Calculated properties

r²SCAN+U predicts that rhombohedral CsLi2CeCl6 (No. 148) has a magnitude of the Li quadrupole coupling constant of 0.0048 MHz, a highest pure quadrupole resonance frequency of lithium of 0.0024 MHz, a chlorine electric field gradient (Vzz) of 1.04 ×10²¹ V/m², an asymmetry parameter of the electric field gradient at Cl of 0.71, a magnitude of the Cl quadrupole coupling constant of 2.06 MHz and a highest pure quadrupole resonance frequency of chlorine of 1.11 MHz.
r2SCAN predicts that hexagonal Hf3MnAl3Ge2 (No. 189) has a magnitude of the Al quadrupole coupling constant of 10.2 MHz, a highest pure quadrupole resonance frequency of aluminum of 3.07 MHz, a germanium electric field gradient (Vzz) of -3.61 ×10²¹ V/m², an asymmetry parameter of the electric field gradient at Ge of 0.00, a magnitude of the Ge quadrupole coupling constant of 17.1 MHz and a highest pure quadrupole resonance frequency of germanium of 2.85 MHz.
r²SCAN+rVV10 predicts that Tl2SnCl2F2 (I4/mmm) has a magnitude of the Cl quadrupole coupling constant of 7.37 MHz, a highest pure quadrupole resonance frequency of chlorine of 3.69 MHz, a fluorine electric field gradient (Vzz) of 5.29 ×10²¹ V/m² and an asymmetry parameter of the electric field gradient at F of 0.09.
r²SCAN+rVV10 predicts that tetragonal Sr2Eu2Bi2O (No. 139) has a magnitude of the Eu quadrupole coupling constant of 486 MHz, a highest pure quadrupole resonance frequency of europium of 145 MHz, a bismuth electric field gradient (Vzz) of -6.01 ×10²¹ V/m², an asymmetry parameter of the electric field gradient at Bi of 0.00, a magnitude of the Bi quadrupole coupling constant of 61.3 MHz and a highest pure quadrupole resonance frequency of bismuth of 10.2 MHz.
r²SCAN+rVV10 predicts that triclinic Nb2Br8Cl (No. 2) has a magnitude of the Cl quadrupole coupling constant of 28.7 MHz and a highest pure quadrupole resonance frequency of chlorine of 15.2 MHz.
r2SCAN gives Mg4Pd2CuAg (R-3m) a magnitude of the Cu quadrupole coupling constant of 0.393 MHz, a highest pure quadrupole resonance frequency of copper of 0.196 MHz, a silver electric field gradient (Vzz) of -0.22 ×10²¹ V/m² and an asymmetry parameter of the electric field gradient at Ag of 0.00.
r2SCAN predicts that cubic ordered Zr0.5Ti0.5Cr2 (No. 216) has a magnitude of the Ti quadrupole coupling constant of 7.90 MHz, a highest pure quadrupole resonance frequency of titanium of 1.68 MHz, a chromium electric field gradient (Vzz) of -1.63 ×10²¹ V/m², an asymmetry parameter of the electric field gradient at Cr of 0.64, a magnitude of the Cr quadrupole coupling constant of 5.90 MHz and a highest pure quadrupole resonance frequency of chromium of 3.14 MHz.
r2SCAN gives tetragonal Tl2CdCl2F2 (No. 139) a magnitude of the Cl quadrupole coupling constant of 12.1 MHz, a highest pure quadrupole resonance frequency of chlorine of 6.03 MHz, a fluorine electric field gradient (Vzz) of 7.48 ×10²¹ V/m² and an asymmetry parameter of the electric field gradient at F of 0.15.
r2SCAN gives PdCuSn (I4mm) a magnitude of the Cu quadrupole coupling constant of 4.65 MHz, a highest pure quadrupole resonance frequency of copper of 2.33 MHz, a tin electric field gradient (Vzz) of -13.4 ×10²¹ V/m² and an asymmetry parameter of the electric field gradient at Sn of 0.00.
r2SCAN gives HfTaSnC (P-3m1) a magnitude of the Ta quadrupole coupling constant of 185 MHz, a highest pure quadrupole resonance frequency of tantalum of 39.7 MHz, a tin electric field gradient (Vzz) of -25.0 ×10²¹ V/m² and an asymmetry parameter of the electric field gradient at Sn of 0.00.
r2SCAN predicts that Ti3Pt3Al2 (P63/mcm) has a magnitude of the Al quadrupole coupling constant of 1.29 MHz and a highest pure quadrupole resonance frequency of aluminum of 0.388 MHz.
r2SCAN predicts that Ac2CdRuO6 (P21/c) has a magnitude of the Ru quadrupole coupling constant of 190 MHz and a highest pure quadrupole resonance frequency of ruthenium of 52.9 MHz.
r2SCAN gives triclinic TiNb2Mo6 (No. 2) a magnitude of the Nb quadrupole coupling constant of 15.9 MHz and a highest pure quadrupole resonance frequency of niobium of 2.60 MHz.
r²SCAN+rVV10 predicts that orthorhombic KCeZnTe3 (No. 63) has a magnitude of the Zn quadrupole coupling constant of 9.61 MHz and a highest pure quadrupole resonance frequency of zinc of 2.79 MHz.
r2SCAN predicts that monoclinic HfPdAu4 (No. 12) has a magnitude of the Pd quadrupole coupling constant of 242 MHz and a highest pure quadrupole resonance frequency of palladium of 72.4 MHz.
r2SCAN predicts that orthorhombic SrLaAu10 (No. 47) has a magnitude of the La quadrupole coupling constant of 59.0 MHz and a highest pure quadrupole resonance frequency of lanthanum of 12.6 MHz.